{"formula": "tin nitride", "sg": "#141", "case": "Ce_Sn defect (6-fold site), substitution level 1/12", "xc": "r2SCAN meta-GGA", "cell parameter a [Å]": 6.453, "unit-cell edge length c [Å]": 9.108, "doped-site bond distance d_avg, averaged over the 6 nearest neighbours [Å]": 2.320, "ΔV_atom/V_atom [%]": 2.520}
{"formula": "silver copper sulfide", "sg": "#62", "case": "Mn_Cu defect, 12.5% Mn doping", "xc": "DFT (PBE)", "cell parameter a [Å]": 8.723, "lattice parameter b [Å]": 3.982, "unit-cell edge length c [Å]": 6.711, "doped-site bond distance d_avg, averaged over the 3 nearest neighbours [Å]": 2.330, "ΔV_atom/V_atom [%]": 4.364}